BaSb₂ (No. 11) was studied in r2SCAN+rVV10, where its Im ε_inter at ħω = 3 eV equals 16 and its Im ε_inter at ħω = 5 eV equals 8.1.